Simulation summary

interstitial-type H defect near the interface of a monoclinic ZrO2(001) layer on non-crystalline SiO2, z = 6.8 Å into a-SiO2 (z = 0 at interface 2), nearest bonded atoms 1 O at q = +1 and 1 Si at q = -1 by TASK (remark: one site in one model; its depth differs with its charge; the same calculation in HSE06 missed its lab check) -> E(+1/-1) − Ev, m-ZrO2 3.89 eV